First-principles data

HSE run on Ba4FeO5 (Pmmm) finished: computed least direct gap = 1.89 eV, density = 5.99 g/cm³
GGA-PBE run on MgAu2In (Fm-3m) finished: density = 11.46 g/cm³, energy above competing phases = 35 meV/atom, cohesive energy = 2.86 eV/atom, states at Fermi level = 0.28 per eV per atom
r²SCAN run on CsRbInGa2 (#139) finished: density = 4.59 g/cm³, cohesive energy = 2.13 eV/atom
r²SCAN run on Sc4Ru7Si6 (Im-3m) finished: net moment = 0.00 μB/atom